First-principles data

compound & space group & case & theory & reflectivity at 589 nm [%] & refractive index at 589 nm & extinction coefficient at 589 nm & refractive index at 193 nm & extinction coefficient at 193 nm \\
\hline
GaAlNBi & Pmn2_1 & cell parameters taken from GaAlNSb & r2SCAN+D3(BJ) & 53.82 & 2.759 & 3.126 & 1.325 & 1.843 \\